First-principles data

| formula | case | theory | average length of the bonds to the host lattice formed by tin in the topmost atomic plane [Å] | mean Sn–host bond length d_avg at a site in the second atomic layer [Å] | mean Sn–host bond length at a layer-3 site between the dimer rows [Å] | d̄(Sn–host), fourth layer, inter-row site [Å] | average Sn–host bond length for Sn in the sixth atomic layer [Å] | mean Sn–host bond distance at a ninth-layer site [Å] |
|---|---|---|---|---|---|---|---|---|
| clean Ge(001)-2×1, strained by −3.0% in its plane | neutral Sn atom on Ge's site, 1.20 nm² cell | r²SCAN+rVV10 | 2.71 | 2.63 | 2.59 | 2.58 | 2.56 | 2.55 |